- InScSTe<sub>2</sub>, two-dimensional crystal, bilayer, one layer rotated by 180°, S over deeper-lying Te: HSEsol (remark: doubtful) conduction band minimum below the vacuum level 4.7 eV
- NiPd (space group P4/nmm), 2/2 superlattice: revPBE net magnetization 0.5 μB per atom